DFT results

With DFT-PBEsol, we obtain for Cd2GeSe4 [I-42m] a theoretical smallest direct gap of 1.285 eV.